Simulation summary

(1 1 1) Nb₂Mg₃O₈ surface (space group C2/m), a half layer of O termination above a half layer of O and Mg, from the bulk band edges / HSE06 hybrid DFT / electron affinity (EA): 3.33 eV
(0 1 0) C₇H₇MnN₇O surface (space group Cc), N termination above H, N (out of CN), H (out of CH₂), HN (out of CHN), C (out of CHN), CH (out of CH₂), C (out of CN), 2 H, C and N, from the bulk band edges / r2SCAN+rVV10 / electron affinity (EA): 4.05 eV
(1 1 2) VGaO₄ surface (space group I-4), O termination above 2 O, from the bulk band edges / HSE06 hybrid DFT / electron affinity (EA): 4.76 eV
CaY2ZrO6 (space group R3), (11-20) surface, ending in O over 2 O, from the bulk band edges / r2SCAN meta-GGA / electron affinity (EA): 1.30 eV
(2 0 -1) Ga₂Ag₂Se₃S surface (space group C2), Ag termination above S, from the bulk band edges / HSE06 hybrid DFT / electron affinity (EA): 4.32 eV
(02-21) RhEuSr₃O₆ surface (space group R-3c), O (out of SrEuO₂) termination above O, Sr₂Rh, O, O and SrEuO₂, from the bulk band edges / r2SCAN meta-GGA / electron affinity (EA): 3.29 eV
(0 1 0) CaP₄O₁₁ surface (space group P2₁/c), O termination above O, O, O, P and P, from the bulk band edges / r2SCAN meta-GGA / electron affinity (EA): 2.84 eV
SrCaZnSbAs (space group Cmc21), (100) surface, ending in SrCaZnSbAs over SrCaZnSbAs, from the bulk band edges / HSE06 hybrid DFT / electron affinity (EA): 2.76 eV